DFT results

crystal, theory, remark, log10(k_des/s⁻¹) at 200 °C, log10(k_des/s⁻¹) at 300 °C, log10(k_des/s⁻¹) at 400 °C
adsorbed HCN on Al/Ru-terminated RuAl(110), detailed balance with unit sticking on optB88-vdW//rev-vdW-DF2, the same calculation in rev-vdW-DF2 missed its lab check on binding energies, -5.3, -1.4, 1.3
CH3N(CH3)CH2CH2NCH2 adspecies on the Al termination of Ni2Al3(10-11), detailed balance with unit sticking on rev-vdW-DF2, this method missed its lab check on binding energies, -12.6, -6.9, -2.9
adsorbed SiCl3I on Co/Si-terminated CoSi2(110), detailed balance with unit sticking on optB88-vdW//rev-vdW-DF2, the same calculation in rev-vdW-DF2 missed its lab check on binding energies, 9.0, 10.2, 11.1
AlCpCl2 adsorbed on Al/Cu-terminated η2-CuAl(001) (axes b < c < a), detailed balance with unit sticking on rev-vdW-DF2, this method missed its lab check on binding energies, -6.1, -2.1, 0.8
IrF5 adsorbed on Ir(100), detailed balance with unit sticking on RPBE//rev-vdW-DF2, the same calculation in rev-vdW-DF2 missed its lab check on binding energies, -9.7, -4.8, -1.4
Al(EtCp)(CH3)2 adsorbed on Al-terminated NiAl(100), detailed balance with unit sticking on r2SCAN+rVV10//rev-vdW-DF2, "the same calculation in rev-vdW-DF2 missed its lab check on binding energies; an adsorbate's ring lies on the surface, and has nearly left its metal", -11.5, -5.9, -2.0
adsorbed ZrF4 on the Al-terminated ZrAl3(110) slab in the D0₂₃ structure, detailed balance with unit sticking on rev-vdW-DF2, this method missed its lab check on binding energies, -4.8, -0.9, 1.8
PH3 adsorbed on Al/Cu-terminated θ-CuAl2(101), detailed balance with unit sticking on optB88-vdW//rev-vdW-DF2, the same calculation in rev-vdW-DF2 missed its lab check on binding energies, 10.4, 11.2, 11.7
PtF6 adsorbed on Pt(111), detailed balance with unit sticking on r2SCAN+rVV10//rev-vdW-DF2, the same calculation in rev-vdW-DF2 missed its lab check on binding energies, -25.1, -17.8, -12.7
Sc(MeCp)3 adsorbed on Sc/Si-terminated ScSi(010) (axes c < a < b), detailed balance with unit sticking on rev-vdW-DF2, "this method missed its lab check on binding energies; an adsorbed state has a lower form, perhaps behind a barrier", -0.2, 3.3, 5.8
F atom adsorbed on the Rh(100) surface, detailed balance with unit sticking on r2SCAN+rVV10//rev-vdW-DF2, the same calculation in rev-vdW-DF2 missed its lab check on binding energies, -27.6, -20.3, -15.2
"HfI4(ads) on HfSi(210) (Si-term., b < c < a)", detailed balance with unit sticking on r2SCAN+rVV10//rev-vdW-DF2, the same calculation in rev-vdW-DF2 missed its lab check on binding energies, -19.3, -12.9, -8.5